Calculated properties

BaPd2Ge [#166] / BEEF-vdW / formation energy -0.64 eV per atom
K2YCoO4 [#6] / HSE06 / magnetic moment 0.00 μB per atom
ZrNbN2 [#51] / r2SCAN+D3(BJ) / volume 11.2 Å³ per atom
Hg3Se2Te [#8] / r²SCAN / volume 31.5 Å³ per atom
CrRu2Pb [R-3m] / SevenNet-l3i5 (machine-learned potential) / shear modulus (Hill average) 42.01 GPa / Young's modulus (Hill average) 116.8 GPa / highest zone-centre vibration of the computed cell 174.3 cm⁻¹ / Poisson's ratio (Hill average) 0.391 / longitudinal speed of sound in a polycrystal 4.418 km/s / transverse speed of sound in a polycrystal 1.870 km/s
W8NbMo [#2], -4.5% biaxial strain parallel to (001), zero out-of-plane strain / HSE12s+SOC / energy relative to the unstrained cell 163.0 meV/atom / mean in-plane stress, positive in tension -40.37 GPa
MgLu2Al7 [P-4m2] / HISS (remark: doubtful) / density of states within about 0.2 eV of the Fermi level 0.301 states/eV per atom
BaSr5Mg2Ag4 [#139] / HISS / calculated band gap 0.00 eV
Mg2SnSiN4 [#121], under an applied pressure of 5 GPa / r²SCAN / lowest optical phonon at the zone centre (negative if imaginary) 211.5 cm⁻¹ / mean lattice thermal conductivity at 300 K 56.54 W/(m K) / lattice thermal conductivity across the c axis at 300 K 60.74 W/(m K) / lattice thermal conductivity along the c axis at 300 K 48.14 W/(m K) / mean lattice thermal conductivity at 300 K with a single isotope of each element 63.66 W/(m K)
LuMo5 [#123], +1% [100] uniaxial strain / PET-OMAD-S (machine-learned potential) / lowest optical phonon at the zone centre (negative if imaginary) 74.68 cm⁻¹
Pt5GaP [#123], -1.5% [110] uniaxial strain / r²SCAN / mean transverse strain 0.432 %
ordered KCl0.2I0.8 [#71] / SCAN+rVV10 (remark: doubtful: it includes the strain energy of another functional's geometry) / formation energy -1.91 eV per atom
Pt8Ni2ZnHg [#139] / vdW-DF2 / volume 16.8 Å³ per atom
ZrNi2Cu [#123] / r²SCAN / density of states within about 0.2 eV of the Fermi level 0.307 states/eV per atom / mean Fermi velocity 5.253 10⁵ m/s / Drude plasma energy (mean over directions) 4.294 eV / Drude plasma energy (in the basal plane) 4.768 eV / Drude plasma energy (along c) 3.138 eV / resistivity times mean free path, ρλ (mean over directions) 15.42 10⁻¹⁶ Ω m²
potassium niobate [#38], (010) plane strained biaxially by -1.6% / r²SCAN / lowest optical phonon at the zone centre (negative if imaginary) 160.3 cm⁻¹ / mean electronic relative permittivity 4.913 / long-wavelength refractive index (mean over directions) 2.217; vs measured: unstrained KNbO3 (Amm2): electronic permittivity 4.69, refractive index 2.2 (single crystal, at 633 nm)
In5As2PSO2 [#25] / HSE06 (remark: doubtful: it includes the strain energy of another functional's geometry) / energy of mixing from In5As3SO2 and In5P3SO2 in the Pmm2 structure 4.422 meV/atom